HfTaS2Se2 (space group P2/m), sheet, 1 layer by r2SCAN+D3(BJ) => mean distance to the nearest neighbour 2.526 Å, height between the outermost atoms 3.281 Å, lattice constant a 3.543 Å, lattice constant b 6.162 Å
PdNiZn5 (space group P4/mmm) by HSE => density of states within about 0.4 eV of the Fermi level 0.278 states/eV per atom
ZrSnS2Se2 (space group Cm), neutral S-on-Sn antisite, 24-atom cell by r²SCAN => mean outward shift of the defect site's first shell of neighbours -0.047 Å, largest shift of a host atom 0.251 Å
CsHgFCl2(010) surface (space group No. 11), slab thickness = 9.0 Å by optB88-vdW (remark: doubtful: the cells may differ in a second way, such as a distortion that only some of them made, so their differences needn't come from the stated change) => ionization energy 6.25 eV
HfV2O7 (space group Pa-3), Ge substituting for O (next to 2 V), 1 in 28 by r²SCAN => net spin moment of the cell 2 μB
Sb6S2Se2Te5 (space group C2/m), sheet, 2 layers by rVV10 => electron affinity 4.80 eV
Yb2ZnS2Te2O14 (space group P-1), Y substituting for Yb, 1 in 4 by GGA-PBEsol => lattice constant a 5.428 Å, lattice constant b 7.992 Å, lattice constant c 8.089 Å, mean distance from the doped site to its 6 nearest neighbours 2.274 Å, change in volume per atom 0.280 %
MgCdSSe(100) surface (space group No. 31), slab thickness = 10.4 Å by r2SCAN+rVV10 => calculated band gap 2.59 eV
Hf2Ti3CN4 (space group I4mm), O substituting for N (site 2 of 4), 1 in 20 by HSE (remark: doubtful: it includes the strain energy of another functional's geometry) => substitution energy -1.27 eV
ZrTiSi4 (space group No. 2) by r²SCAN => density of states within about 0.4 eV of the Fermi level 0.268 states/eV per atom
MoRu (space group No. 5) by GGA-PBEsol => volume 14.4 Å³/atom
W3MoS5Te3 (space group No. 156), neutral Mo antisite on the W site (MoW) (site 2 of 3), 36-atom supercell, referenced to the pure elements by r2SCAN+rVV10 => defect formation energy -0.29 eV